Simulation summary

underdense amorphous InGaZnO4 of density 5.24 g/cm³, O atom (bonded to 2 In and 2 Zn at 1.98 to 2.27 Å), defect-free, melt-quenched sample 8; DFT-r2SCAN (remark: such values missed their lab check; a learned potential made the glass); C_Q(¹⁷O) -1.73 MHz; quadrupolar asymmetry parameter ηQ 0.85